Simulation summary

Crystal; Symmetry; Functional; Result
CaAgIn2; R3m; r2SCAN; volume 26 A^3/atom
Nb2CuSi2; Immm; PBEsol; enthalpy of formation -0.6 eV per atom